DFT results

When ZnHg6S7 in I-4m2 (0.5 GPa) is calculated with PET-MAD-S 1.6 (machine-learned potential), the average volume per atom is 24.9 Å^3/atom.

When SnZn2GeO6 in R3 (ε_biax = -0.8% in the (0001) plane) is calculated with HSE06@PBE, the computed direct band gap is 3.317 eV.